DFT results

We ran r2SCAN on magnesium platinum silicide (Mg2Pt4Si3) [Cmce, #64] and found that its reflectivity (450 nm) is 44 %, its reflectivity (550 nm) is 53 %, its reflectivity (633 nm) is 61 % and its reflectivity (650 nm) is 61 %.
We ran r2SCAN on yttrium iridium aluminum boride (Y2Ir5AlB2) [P4/mbm, #127] and found that its reflectivity (450 nm) is 49 %, its reflectivity (550 nm) is 49 %, its reflectivity (633 nm) is 50 % and its reflectivity (650 nm) is 49 %.
We ran r2SCAN on ZrTa2Ga intermetallic [Cmcm, #63] and found that its reflectivity (450 nm) is 46 %, its reflectivity (550 nm) is 51 %, its reflectivity (633 nm) is 52 % and its reflectivity (650 nm) is 53 %.
We ran r2SCAN on Ba3Ni2Ga9 intermetallic [Immm, #71] and found that its reflectivity (450 nm) is 49 %, its reflectivity (550 nm) is 55 %, its reflectivity (633 nm) is 57 % and its reflectivity (650 nm) is 57 %.
When barium gallium silicide (Ba5Ga5Si) [P-6m2, #187] is calculated with r2SCAN, the reflectivity (450 nm) is 47 %, the reflectivity (550 nm) is 50 %, the reflectivity (633 nm) is 50 % and the reflectivity (650 nm) is 50 %.
When ZrNbMo intermetallic [Imma, #74] is calculated with r2SCAN, the reflectivity (450 nm) is 61 %, the reflectivity (550 nm) is 65 %, the reflectivity (633 nm) is 64 % and the reflectivity (650 nm) is 64 %.
When Ba2Pd4In3Bi [P-4m2] is calculated with r2SCAN, the reflectivity (450 nm) is 38 %, the reflectivity (550 nm) is 64 %, the reflectivity (633 nm) is 73 % and the reflectivity (650 nm) is 74 %.
We ran r2SCAN on Au2InSn2 intermetallic [P21/m, #11] and found that its reflectivity (450 nm) is 78 %, its reflectivity (550 nm) is 79 %, its reflectivity (633 nm) is 77 % and its reflectivity (650 nm) is 77 %.